Computed values

Calculations on AuC2Rb [P42/mmc] with r²SCAN yield a maximum phonon frequency at Γ (simulation cell) of 2036 cm^-1.
Calculations on CuLiSe [P-6m2] with HSE yield a calculated energy band gap of 0.96 eV.
With r²SCAN, we obtain for AuCuGaInTe4 [I-4] a heat of formation of -0.32 eV atom⁻¹.
Calculations on AlCl4Zn [P-1] with HSE06+D3(BJ) yield an electron effective mass of 0.69 m_e.